Calculated properties

1. complex of one nitrogen vacancy and 2 hydrogen atoms near the interface of Si₃N₄ on the polar surfaces of GaN, 1.4 Å into the amorphous Si3N4 from interface 2, the N face, (000-1), of GaN against Si3N4: r2SCAN (remark: one site in one model; this method missed its lab check) length of the Si-H bond, charge +1 1.471 angstrom, silicon–hydrogen harmonic stretching wavenumber, charge state +1 2283 cm^-1, anharmonic Si–H stretching frequency, charge state +1 2224 cm^-1, harmonic Si-D stretching-mode wavenumber in the +1 charge state 1642 cm^-1, Si-D stretch frequency including anharmonicity, defect charge +1 1612 cm^-1
2. S on Si's site with added H near the interface of SiO2 on Si0.75Ge0.25(001) strained to Si, 3.9 Å into the Si0.75Ge0.25 from interface 1: r2SCAN (remark: one site in one model; this method missed its lab check) length of the Si-H bond, charge +1 1.474 angstrom, silicon–hydrogen harmonic stretching wavenumber, charge state +1 2264 cm^-1, anharmonic Si–H stretching frequency, charge state +1 2194 cm^-1, harmonic Si-D stretching-mode wavenumber in the +1 charge state 1629 cm^-1, Si-D stretch frequency including anharmonicity, defect charge +1 1593 cm^-1
3. N vacancy decorated with 2 H atoms in the interfacial region of Si₃N₄ on Si(001), 2.1 Å into the amorphous Si3N4 from interface 1: r2SCAN (remark: one site in one model; the defect moves or rebonds away from this site; this method missed its lab check) length of the Si-H bond, charge -1 1.471 angstrom, silicon–hydrogen harmonic stretching wavenumber, charge state -1 2262 cm^-1, anharmonic Si–H stretching frequency, charge state -1 2192 cm^-1, harmonic Si-D stretching-mode wavenumber in the -1 charge state 1627 cm^-1, Si-D stretch frequency including anharmonicity, defect charge -1 1591 cm^-1